monoclinic MgVO₃ (#12)
functional: DFT-r2SCAN
ρ_calc: 4.06 g/cm^3
E_compound − E_competing phases: 51 meV per atom
cohesive energy (E_coh): 5.74 eV per atom